First-principles data

We ran DFT-r2SCAN on monoclinic palladium zinc phosphide Pd$_8$Zn$_2$P (C2/m) and found that its formation energy per atom is -0.41 eV atom⁻¹.
When hexagonal titanium palladium selenide Ti$_6$PdSe$_2$ (P$\bar{6}$2m) is calculated with DFT-PBEsol, the formation energy per atom is -0.70 eV atom⁻¹.
When trigonal Sr-Ca-Au-Ga compound SrCaAu$_2$Ga$_2$ (P$\bar{3}$m1) is calculated with DFT-HSE06 (remark: doubtful: it includes the strain energy of another functional's geometry), the formation energy per atom is -0.66 eV atom⁻¹.
When tetragonal iron iridium rhodium silicide Fe$_4$IrRhSi$_2$ (P$\bar{4}$m2) is calculated with DFT-HSE06, the formation energy per atom is -0.45 eV atom⁻¹.
When monoclinic CoPt$_3$GeSi$_3$ (Pm) is calculated with TPSS (remark: doubtful: it includes the strain energy of another functional's geometry), the formation energy per atom is -0.57 eV atom⁻¹.
We ran DFT-PBEsol on CrPt2 (I4/mmm) and found that its formation energy per atom is -0.30 eV atom⁻¹.
When rhombohedral titanium indium bromide TiInBr$_6$ (R$\bar{3}$) is calculated with DFT-HSE06, the formation energy per atom is -1.10 eV atom⁻¹.
We ran PET-OMAD-S (machine-learned potential) on monoclinic BiInSb$_2$Te$_6$ (C2) (C2 ordered phase, 58% dissimilar pairs) and found that its formation energy per atom is -0.11 eV atom⁻¹.
We ran DFT-r2SCAN on rhombohedral Ca$_4$P$_2$ClI (R$\bar{3}$m) and found that its formation energy per atom is -1.80 eV atom⁻¹.
We ran r2SCAN+SOC on triclinic Rb$_4$In$_4$As$_3$P (P1) (remark: doubtful: it includes the strain energy of another functional's geometry) and found that its formation energy per atom is -0.56 eV atom⁻¹.
We ran MACE-MPA-0 (machine-learned potential) on monoclinic Ba-Co-Au compound Ba$_4$CoAu (C2/m) and found that its formation energy per atom is -0.05 eV atom⁻¹.
When hexagonal Hf$_4$AlC$_2$Se (P$\bar{6}$m2) is calculated with SG4, the formation energy per atom is -1.01 eV atom⁻¹.
When trigonal NbHf$_2$SiC$_4$ (P3m1) is calculated with MACE-MPA-0 (machine-learned potential), the formation energy per atom is -0.09 eV atom⁻¹.
When monoclinic aluminum chromium carbide Al$_2$Cr$_2$C$_3$ (C2/m) is calculated with OFR2, the formation energy per atom is 0.10 eV atom⁻¹.
We ran DFT-PBEsol on tetragonal Ta-V compound Ta$_3$V$_4$ (I4/mmm) and found that its formation energy per atom is 0.03 eV atom⁻¹.
We ran SCAN on CoP2 (Pa-3) and found that its formation energy per atom is -0.30 eV atom⁻¹.